First-principles data

A (100) thin film of Al₃Ti₂ (~8 Å thick ({110} of the parent cubic lattice), outermost Al replaced by Ge) was studied in DFT-r2SCAN, where its DOS near EF (about ±0.2 eV) equals 0.689 states/eV per atom.

The (112̄0) face of Al₂NiPtTi₂ in P6̄m2, hexagonal (8.7 Å slab) was studied in SOGGA (remark: doubtful: it includes the strain energy of another functional's geometry), where its E_surf equals 2.20 J/m².